crystal	system	functional	remark	result
amorphous In-Zn oxide (In:Zn = 2:1)	In atom (bonded to 6 O; 2.49 Å from the defect) at an O vacancy holding one H (charge -1; as H on metal; the missing O was bonded to 3 In and 1 Zn; nearest metals In at 1.9 Å, In at 2.1 Å, In at 2.6 Å, Zn at 2.7 Å and In at 2.9 Å)	HSE06 on r2SCAN geometries	such values missed their lab check, which had only other elements; a learned potential made the glass; it may ionize in a larger cell; metals trap two of the electrons, and in HSE06 such forms are almost never as stable as charge +1	C_Q(¹¹⁵In) -210 MHz
amorphous In-Zn-O with In:Zn = 1:1	In atom (bonded to 5 O; 2.93 Å from the defect) at an O vacancy holding two H (charge +2; as one H on metal and a hydroxyl; the missing O was bonded to 3 In and 1 Zn; nearest metals Zn at 1.8 Å, In at 2.2 Å, In at 2.3 Å, In at 2.8 Å and In at 3.0 Å)	HSE06 on r2SCAN geometries	such values missed their lab check, which had only other elements; a learned potential made the glass	C_Q(¹¹⁵In) -83 MHz
amorphous InGaZnO_x (In/Ga/Zn molar ratio 4/1/1)	In atom (bonded to 6 O; 3.51 Å from the defect) at an O vacancy (charge +2; the missing O was bonded to 2 In and 1 Ga; nearest metals In at 2.5 Å, Ga at 2.6 Å, In at 2.6 Å, In at 3.2 Å and In at 3.5 Å)	LAK on r2SCAN geometries	such values missed their lab check, which had only other elements; a learned potential made the glass	C_Q(¹¹⁵In) 92 MHz
amorphous In2O3	In atom (bonded to 6 O at 2.09 to 2.54 Å) (the higher in coupling of 2 such), defect-free, quenched sample 5	r2SCAN with semicore states	such values missed their lab check, which had only other elements; a learned potential made the glass	C_Q(¹¹⁵In) 306 MHz
amorphous In-Ga-Zn oxide (In:Ga:Zn = 2:1:3)	In atom (bonded to 5 O; to 6 O without the defect; 2.58 Å from the defect) at an O vacancy holding two H (charge 0; as two H on metals; the missing O was bonded to 4 In; nearest metals In at 2.2 Å, In at 2.3 Å, In at 2.4 Å, In at 2.8 Å and Zn at 3.0 Å)	HSE06 on r2SCAN geometries	such values missed their lab check, which had only other elements; a learned potential made the glass; the sign means little, as η is near 1	C_Q(¹¹⁵In) -209 MHz
amorphous In-Ga-O with In:Ga = 1:1	In atom (bonded to 6 O; 3.89 Å from the defect) at an O vacancy with one H 2.5 Å away (charge -1; as H on metal; the missing O was bonded to 3 In; the metals nearest to the vacant site are In at 1.6 Å, In at 1.9 Å, In at 2.2 Å, Ga at 3.2 Å and In at 3.5 Å)	HSE06 on r2SCAN geometries	such values missed their lab check, which had only other elements; a learned potential made the glass; metals trap two of the electrons, and in HSE06 such forms are almost never as stable as charge +1	C_Q(¹¹⁵In) -180 MHz
amorphous In-Ga-O with In:Ga = 1:2	In atom (with a share of the trapped electrons; neighbours O at 2.14, 2.15, 2.18 and 2.32 Å; nearest metal Ga at 2.68 Å; 4.67 Å from the defect) at an O vacancy holding one H (charge -1; as H on metal; the missing O was bonded to 3 Ga; nearest metals Ga at 2.0 Å, Ga at 2.0 Å, Ga at 2.6 Å, In at 3.2 Å and Ga at 3.3 Å)	HSE06 on r2SCAN geometries	such values missed their lab check, which had only other elements; a learned potential made the glass; metals trap two of the electrons, and in HSE06 such forms are almost never as stable as charge +1	C_Q(¹¹⁵In) 409 MHz; electric field gradient asymmetry parameter 0.49
amorphous In-Ga-O with In:Ga = 2:1	In atom (bonded to 5 O; to 6 O without the defect; 3.35 Å from the defect) at interstitial H (charge +1; as a hydroxyl; nearest metals In at 2.6 Å, In at 2.6 Å, In at 2.8 Å, Ga at 2.8 Å and Ga at 3.0 Å)	DFT-r2SCAN	such values missed their lab check, which had only other elements; a learned potential made the glass; the sign means little, as η is near 1	C_Q(¹¹⁵In) 159 MHz; electric field gradient asymmetry parameter 0.91